Within r2SCAN meta-GGA, hexagonal KNi3Pb5 [P6/mmm, #191] is found to have a volume per atom of 25.8 Å³ per atom.
rhombohedral RbZrSe2 [R-3m, #166] was studied in r2SCAN+rVV10, where its volume per atom equals 26.4 Å³ per atom.